Computed values

With r2SCAN on HSE06 geometries, we obtain for Cd replacing Si in low quartz (silicon(IV) oxide) (charge +1, spin 3/2, about C1 symmetry, nucleus: O with 2 Si at 1.61 to 1.63 Å, 5.04 Å from the atom with the most spin) (remark: a lower, rearranged state exists) a ¹⁷O quadrupole coupling constant of -4.63 MHz and a Voronoi spin population of the atom of 0.120 electrons.

With HSE06 hybrid DFT, we obtain for Nb on Hf's site next to Zr on Hf's site in monoclinic HfO2 (P21/c) (charge 0, spin 1/2, about C1 symmetry, nucleus: O with 1 Nb at 2.00 Å and 2 Hf at 2.07 to 2.13 Å, 2.0 Å from the atom with the most spin) (remark: the sign means little, as η is near 1) a ¹⁷O quadrupole coupling constant of 1.49 MHz and an EFG asymmetry parameter η of 0.94.

With r2SCAN on HSE06 geometries, we obtain for the La–La complex (La_Hf–La_Hf) in hafnon (hafnium(IV) silicate) (charge 0, spin 1, about C1 symmetry, nucleus: O with 1 Si at 1.65 Å and 1 Hf at 2.09 Å, with the most spin) (remark: the defect's images may have set the spin's place) a ¹⁷O quadrupole coupling constant of -7.82 MHz and a Voronoi spin population of the atom of 0.498 electrons.

With r2SCAN on HSE06 geometries, we obtain for Fe on Ga's site next to Ge on Ga's site in beta-Ga2O3 (C2/m) (charge +1, spin 5/2, on the Ga site with 4 O at a mean 1.84 Å and the Ga site with 6 O at a mean 2.00 Å, about C1 symmetry, nucleus: O with 2 Ga at 1.84 to 1.95 Å and 1 Fe at 1.93 Å, 1.93 Å from the atom with the most spin) a ¹⁷O quadrupole coupling constant of 4.00 MHz and a Voronoi spin population of the atom of 0.177 electrons.

Calculations on Cd replacing Ti in tetragonal strontium titanium trioxide (charge -1, spin 1/2, about C1 symmetry, nucleus: O with 2 Ti at 1.89 to 2.06 Å and 2 Sr at 2.72 to 2.74 Å, 2.69 Å from the atom with the most spin) with DD-PBE0 on HSE06 geometries (remark: this charge is never the stable one; some of the distortion may be the host's own; the sign means little, as η is near 1) yield a ¹⁷O quadrupole coupling constant of 1.10 MHz.

Calculations on the Ca–Cl complex (Ca_Zr–Cl_O) in monoclinic zirconium(IV) oxide (P21/c) (charge -2, spin 1/2, on the O site with 3 Zr at a mean 2.09 Å, about C1 symmetry, nucleus: O with 4 Zr at 2.13 to 2.23 Å, 2.16 Å from the atom with the most spin) with r2SCAN on HSE06 geometries yield a ¹⁷O quadrupole coupling constant of -0.99 MHz and a Voronoi spin population of the atom of 0.036 electrons.

With r2SCAN on HSE06 geometries, we obtain for the Ga–N complex (Ga_Hf–N_O) in ordered Hf0.5Zr0.5O2 (Pc) (polar orthorhombic phase, Hf and Zr in alternate (001) planes, charge -1, spin 1/2, on the O site with 2 Hf and 1 Zr at a mean 2.11 Å, about C1 symmetry, nucleus: O with 2 Zr at 2.05 to 2.15 Å and 1 Hf at 2.13 Å, 2.86 Å from the atom with the most spin) (remark: this charge is never the stable one) a ¹⁷O quadrupole coupling constant of 1.71 MHz and a Voronoi spin population of the atom of 0.021 electrons.

With HSE06 hybrid DFT, we obtain for N on O's site next to Sr on La's site in hexagonal La2O3 (P-3m1) (charge +3, spin 1/2, on the O site with 4 La at a mean 2.39 Å, about C1 symmetry, nucleus: O with 6 La at 2.60 to 2.80 Å, 3.23 Å from the atom with the most spin) (remark: the sign means little, as η is near 1) a ¹⁷O quadrupole coupling constant of 0.81 MHz and an EFG asymmetry parameter η of 0.91.

With r2SCAN on HSE06 geometries, we obtain for the Ga–H complex (Ga_Al–H_i) in theta-aluminum(III) oxide (charge 0, spin 1/2, on the Al site with 4 O at a mean 1.77 Å, about C1 symmetry, nucleus: O with 3 Al at 1.77 to 1.88 Å, 2.22 Å from the atom with the most spin) (remark: this charge is never the stable one) a ¹⁷O quadrupole coupling constant of 2.81 MHz and a Voronoi spin population of the atom of 0.039 electrons.

With r2SCAN on HSE06 geometries, we obtain for Mn replacing Ti in anatase titanium(IV) oxide (I41/amd) (charge -2, spin 5/2, about D2d symmetry, nucleus: O with 2 Ti at 1.86 to 1.87 Å and 1 Mn at 2.19 Å, 2.19 Å from the atom with the most spin, mean of 2 alike) (remark: the sign means little, as η is near 1) a ¹⁷O quadrupole coupling constant of 1.02 MHz.